First-principles data

1. Ni5Fe(010) surface (Cmmm), d_slab = 5.2 Å: PBEsol net magnetization 1.07 μ_B/atom
2. Ni5Pd (P-62m): HSE06 net magnetization 0.74 μ_B/atom
3. α-diiron trioxide(11-20) surface (R-3c), d_slab = 9.4 Å: r2SCAN net magnetization 1.80 μ_B/atom
4. TbPo (Fm-3m): r²SCAN+SOC net magnetization 2.87 μ_B/atom